Computed values

Al(CH3)3F adspecies on the Al termination of RuAl(100) by optB88-vdW//rev-vdW-DF2 (remark: the same calculation in rev-vdW-DF2 missed its lab check) → formation energy (against Al(s), CH4(g), HF(g) and H2(g)) -1.98 eV
COOH on F-precovered Mo(110) (10.7 F/nm²), 1.12 nm² surface supercell by r²SCAN+rVV10//rev-vdW-DF2 (remark: the same calculation in rev-vdW-DF2 missed its lab check on clean surfaces; the layer rearranges into a higher form than its reference, and a lower one may exist; the layer has a lower arrangement that the search missed) → formation energy (against H2O(g), CH4(g) and H2(g)) 0.63 eV, change in adsorption energy from the clean surface (positive if weaker) 0.02 eV
CH3O adsorbed on Ru(0001) in the presence of 1.3 preadsorbed ethylbenzene molecules per nm², 1.59 nm² cell, PhEt: ethylbenzene by rev-vdW-DF2 (remark: this method missed its lab check on clean surfaces) → formation energy (against CH4(g), H2O(g) and H2(g)) 0.50 eV
N-for-O substitution in amorphous In-Zn oxide with 2 In to every 1 Zn, O position with first-shell Zn at 1.94, 2.03 Å and In at 2.19, 2.20 Å in the undefected host, EF at the CB minimum, (1/2)N2 and (1/2)O2 as energy references by r2SCAN (remark: a learned potential made the glass; not checked against measurements, and a related check on crystals missed; one site in one model) → formation energy (charge +1) 5.04 eV